With r2SCAN+rVV10 with HSE06 band edges, we obtain for Pm-3m ScPt(110) on I-42d CaGeN2(001) (remark: this method failed a lab check: a barrier's change between two metals on one substrate) an electron injection barrier of 1.68 eV and a hole injection barrier of 2.33 eV.
With r2SCAN+rVV10 with HSE06 band edges, we obtain for Ta(110) on La2O3(0001) (A-type sesquioxide structure) an electron injection barrier of 1.09 eV.
Calculations on CoSi2(111)/Y2SiO5(20-1) with r2SCAN+rVV10 with HSE06 band edges (remark: this method failed a lab check: a barrier's change between two metals on one substrate) yield an electron injection barrier of 2.23 eV and a hole injection barrier of 4.33 eV.
With r2SCAN+rVV10 with HSE06 band edges, we obtain for LaMg(110)/rhombohedral LaAlO3(10-14) (remark: this method failed a lab check: a barrier's change between two metals on one substrate) an electron injection barrier of 0.80 eV and a hole injection barrier of 4.44 eV.
Calculations on Ge(111) covered by Ti3Ir with r2SCAN with HSE06 band edges (remark: this method failed its lab check) yield an electron injection barrier of 0.35 eV and a hole injection barrier of 0.30 eV.
Calculations on VH2(111)/t-HfO2(001) with r2SCAN+rVV10 with HSE06 band edges (remark: this method failed a lab check: a barrier's change between two metals on one substrate) yield an electron injection barrier of 1.81 eV and a hole injection barrier of 4.49 eV.
With r2SCAN with HSE06 band edges, we obtain for RhSn2 on Si(111) (remark: this method failed its lab check) an electron injection barrier of 0.64 eV and a hole injection barrier of 0.48 eV.
Calculations on MoB(001)/RuIn3(001) with r2SCAN+rVV10 with HSE06 band edges (remark: this method failed a lab check: a barrier's change between two metals on one substrate) yield an electron injection barrier of 0.22 eV and a hole injection barrier of 0.34 eV.
Calculations on interstitial H at the Pt(311)/GaN(10-10) interface (sheet concentration of 2.02×10¹⁴ atoms/cm²) with DFT (r2SCAN) (remark: a lone dopant may differ; an idealized interface; this method failed its lab check on Si and Ge) yield an electron injection barrier at the contact of 1.32 eV and a Schottky barrier height for holes of 1.04 eV.
Calculations on the Pt(111)/GeSe monolayer contact with r2SCAN+rVV10 with HSE06 band edges (remark: the sheet didn't stay whole; this method failed a lab check: a barrier's change between two contacts, against spectra) yield an electron injection barrier of 1.156 eV and a hole injection barrier of 0.714 eV.
With r2SCAN with HSE06 band edges, we obtain for YNi on SiGe(110) (remark: this method failed its lab check) an electron injection barrier of 0.60 eV and a hole injection barrier of 0.44 eV.
With r2SCAN+rVV10 with HSE06 band edges, we obtain for P63/mmc Ho(10-10) on C2/c GdNbO4(010) (remark: this method failed a lab check: a barrier's change between two metals on one substrate; 4f levels left out) an electron injection barrier of 0.55 eV and a hole injection barrier of 4.64 eV.
Calculations on monoclinic MoO2(010)/SnSe(100) [Pnma] with r2SCAN+rVV10 with HSE06 band edges (remark: this method failed a lab check: a barrier's change between two metals on one substrate) yield an electron injection barrier of 1.01 eV and a hole injection barrier of -0.02 eV.
With r2SCAN with HSE06 band edges, we obtain for AlN(10-10) covered by WIr (remark: this method failed its lab check) an electron injection barrier of 3.04 eV and a hole injection barrier of 2.57 eV.
With r2SCAN with HSE06 band edges, we obtain for ScNiSi on Ge(001) (remark: this method failed its lab check) an electron injection barrier of 0.45 eV and a hole injection barrier of 0.20 eV.
Calculations on ZrN on α-Ga2O3(0001) with r2SCAN with HSE06 band edges (remark: this method failed its lab check) yield an electron injection barrier of 0.33 eV and a hole injection barrier of 4.30 eV.
With r2SCAN with HSE06 band edges, we obtain for 4H-SiC(000-1) covered by Re2P (remark: this method failed its lab check) an electron injection barrier of 1.62 eV and a hole injection barrier of 1.52 eV.
Calculations on ZrRu(110)/CuRhO2(10-14) with r2SCAN+rVV10 with HSE06 band edges (remark: this method failed a lab check: a barrier's change between two metals on one substrate) yield an electron injection barrier of 1.06 eV and a hole injection barrier of 1.23 eV.
Calculations on Ge(110) covered by ScPt with r2SCAN with HSE06 band edges (remark: this method failed its lab check) yield an electron injection barrier of 0.46 eV and a hole injection barrier of 0.20 eV.
Calculations on Pm-3m NiAl(110) on R3m BaTiO3(11-20) with r2SCAN+rVV10 with HSE06 band edges (remark: this method failed a lab check: a barrier's change between two metals on one substrate) yield an electron injection barrier of 0.19 eV and a hole injection barrier of 3.47 eV.
With r2SCAN+rVV10 with HSE06 band edges, we obtain for Na(110) on Ca-ended CaTiO3(010) (orthorhombic perovskite structure) an electron injection barrier of 0.38 eV.
With r2SCAN+rVV10 with HSE06 band edges, we obtain for Pa-3 CoS2(100) on P213 ZrOS(100) (remark: this method failed a lab check: a barrier's change between two metals on one substrate) an electron injection barrier of 1.78 eV and a hole injection barrier of 1.70 eV.
With r2SCAN+rVV10 with HSE06 band edges, we obtain for Ir(111)/SnO2-terminated BaSnO3(001) an electron injection barrier of 0.25 eV.
With r2SCAN with HSE06 band edges, we obtain for H-terminated diamond(111) covered by ErPt2 (remark: this method failed its lab check; 4f levels left out) an electron injection barrier of 4.13 eV and a hole injection barrier of 1.17 eV.
Calculations on InGaP2(001) covered by NiP with r2SCAN with HSE06 band edges (remark: this method failed its lab check) yield an electron injection barrier of 0.98 eV and a hole injection barrier of 0.75 eV.
With r2SCAN with hybrid band edges, we obtain for a film of Nb0.6Ti0.4O2.3 on 4H-SiC (remark: a learned potential made the glass; this method failed a lab check: barrier for electrons) a conduction band offset ΔE_c (positive if lower in 4H-SiC) of -0.419 eV.
Calculations on 3C-SiC(110) covered by InP3 with r2SCAN with HSE06 band edges (remark: this method failed its lab check) yield an electron injection barrier of -0.14 eV and a hole injection barrier of 2.36 eV.
With r2SCAN with HSE06 band edges, we obtain for InGaP2(001) covered by IrGe (remark: this method failed a lab check: a barrier's change between two contacts on one III–V crystal; this method failed a lab check: a barrier's change between two nitrides or other such compounds on Si or Ge) an electron injection barrier of 0.92 eV and a hole injection barrier of 0.81 eV.
With r2SCAN with HSE06 band edges, we obtain for 6H-SiC(0001) covered by ErPt2 (remark: this method failed its lab check; 4f levels left out) an electron injection barrier of 1.35 eV and a hole injection barrier of 1.56 eV.
With r2SCAN with hybrid band edges, we obtain for a film of La0.8Hf0.2O0.97N0.42 on 4H-SiC (remark: a learned potential made the glass; this method failed a lab check: barrier for electrons) a conduction band offset ΔE_c (positive if lower in 4H-SiC) of -0.214 eV.
With r2SCAN with HSE06 band edges, we obtain for Si(001) covered by Sc3Si5, with interfacial Al (remark: this method failed its lab check) an electron injection barrier of 0.06 eV and a hole injection barrier of 1.05 eV.
With r2SCAN+rVV10 with HSE06 band edges, we obtain for the NiTe2/WSSe monolayer (S side down) contact (remark: this method failed a lab check: a barrier's change between two contacts, against spectra) an electron injection barrier of 0.655 eV and a hole injection barrier of 1.275 eV.